Calculated properties

1. SiH3 adsorbed on silanol-terminated α-quartz SiO2(0001), 9.7 geminal Si–OH nm⁻², coverage 0.70 per nm², intact: ωB97M-V//r2SCAN+rVV10 (remark: the same calculation in r2SCAN+rVV10 missed its lab check) adsorption energy, defined as E(adsorbate/surface) − E(surface) − E(free adsorbate) -0.21 eV